Simulation summary

When ordered AlSe0.5S0.5 (P3m1, trigonal) is calculated with r²SCAN+D3(BJ), the theoretical smallest direct gap is 2.714 eV.
When HfZr2TiO8 (Pm) is calculated with GW (G0W0@PBE), the theoretical smallest direct gap is 5.727 eV.